Computed values

crystal, symmetry, case, measured, method, remark, result
tetragonal PdFeOTe, "P4/nmm, tetragonal", -0.5% strain applied along the [110] axis, -, optB88-vdW+U, -, density of states within about 0.2 eV of the Fermi level 0.428 states/eV per atom; spin polarisation near the Fermi level -1.95 %; largest spin moment on one atom 3.843 μB
trigonal In₅AlN₄As₂, "P3m1, trigonal", -, -, PET-OMat-S (machine-learned potential), without LO-TO splitting, top optical phonon 517 cm⁻¹
rhombohedral Ag₂TlBiCl₆, "R3, rhombohedral", -, -, DFT-r2SCAN, doubtful, hole mass (harmonic mean over directions) 1.337 m_e
monoclinic Cs₅H₃F₂, "C2/m, monoclinic", "biaxial ε∥ = +1.2%, (001) plane", -, DFT-PBEsol, -, lowest optical phonon at the zone centre (negative if imaginary) 34.03 cm⁻¹; mean electronic relative permittivity 2.897; long-wavelength refractive index (mean over directions) 1.702
ZrIrSb, F-43m, -, -, DFT-r2SCAN, -, volume 21.2 Å³ per atom
YGaP2, P-4m2, -, -, GLLB-SC, -, mean electron mass 0.40 electron masses
tetragonal HfVAl, "P4/nmm, tetragonal", -, -, r²SCAN-L, doubtful: it includes the strain energy of another functional's geometry, energy of formation -0.22 eV per atom
Mn2N, P63/mmc, +1.2% biaxial strain in the (0001) plane, -, DFT-HSE06, -, volume 8.6 Å³ per atom
tetragonal Au₃InSb₂, "I4/mmm, tetragonal", applied [100]–[001] shear of +5.4%, -, DFT (LDA), -, density of states within about 0.2 eV of the Fermi level 0.426 states/eV per atom
rhombohedral RbTlPb₂Cl₆, "R3, rhombohedral", at the lattice parameters of KTlPb₂Cl₆, -, DFT-PBEsol, without LO-TO splitting, top optical phonon 243 cm⁻¹
monoclinic HgZn₃SSe₃, "Cm, monoclinic", -, -, DFT-PBEsol, without LO-TO splitting, top optical phonon 296 cm⁻¹
trigonal CsRb₂At₃, "P3̄m1, trigonal", -, -, DFT-r2SCAN, -, hole mass (harmonic mean over directions) 1.064 m_e
Pb3MgSe4, R-3m, -, -, SOGGA11, -, energy of formation -0.69 eV per atom
orthorhombic Al₂SeS, "Pmn2₁, orthorhombic", -, -, PET-MAD-S 1.6 (machine-learned potential), -, lowest optical phonon at the zone centre (negative if imaginary) 62.91 cm⁻¹; mean lattice thermal conductivity at 300 K 5.254 W/(m K); mean lattice thermal conductivity at 300 K with a single isotope of each element 5.358 W/(m K)
orthorhombic Ta₄Au, "Fmmm, orthorhombic", -, -, DFT-r2SCAN, -, lowest optical phonon at the zone centre (negative if imaginary) 30.24 cm⁻¹
CsCl-type RuAl, -, -2.4% strain applied along the [001] axis, "unstrained RuAl (CsCl type (B2), Pm-3m): density 7.87 g/cm³ (theoretical density)", DFT-r2SCAN, -, density 8.093 g/cm³; mean distance to the nearest neighbour 2.575 Å; shortest distance from Ru to its first shell of neighbours 2.575 Å; longest distance from Ru to its first shell of neighbours 2.575 Å; mean transverse strain 0.770 %